First-principles data

* HfWTi2Si4 in Pm, +3% biaxial strain in the (001) plane, other dimensions held: LDA N(E) within ~0.2 eV of E_F 0.630 states/eV per atom
* HfTiN in Cmmm: PET-OMAD-S (machine-learned potential) mean atomic volume 13.5 Å3/atom
* InScN2 in P3m1: PET-OMat-S (machine-learned potential) softest optical mode frequency at q = 0 (negative if unstable) 121.1 1/cm
* LaHfNO2 in Pmma, at 9 GPa: r²SCAN conduction-band effective mass 0.53 m_e
* Pb4SSe3 in R-3m, uniaxially strained by +2% along [11-20], zero transverse strain: GFN1-xTB (tight binding) strain energy per atom 5.016 meV/atom, longitudinal stress in uniaxial tension (+) or compression (−) 3.181 GPa
* GaAl2P3 in Cm: GGA-PBE computed lowest direct band-gap energy E_dir 1.726 eV
* TiGeO4 in Cmmm, biaxial ε_∥ = -0.5%, (010) plane: GGA-PBEsol lattice constant a 6.367 Å, unit-cell parameter b 6.435 Å, cell parameter along the c axis 2.882 Å, crystallographic density D_x 5.189 g/cm3, average nearest-neighbor distance 1.905 Å, minimum distance from O to its nearest neighbors 1.895 Å
* Ba3HfTi2O9 in Cmmm: GGA-PBEsol softest optical mode frequency at q = 0 (negative if unstable) -259.4 1/cm, ⟨ε_∞⟩ 5.936, mean long-wavelength refractive index 2.437
* Hf2VCN2 in Immm, biaxial ε_∥ = -2.4%, (001) plane: GGA-PBE (remark: doubtful) longest N bond length in the first coordination shell 2.276 Å, out-of-plane strain ε_⊥ for the (001) orientation 1.892 %
* Cu2Al2S3Se in C2: GGA-PBEsol conduction-band effective mass 0.19 m_e
* SiO2 in Cc, -3% strain applied along the [100] axis: Tersoff (force field) strain energy per atom 3.957 meV/atom, longitudinal stress in uniaxial tension (+) or compression (−) -2.584 GPa
* Zr2SSe3, two-dimensional crystal: GGA-PBE conduction-band effective mass 0.88 m_e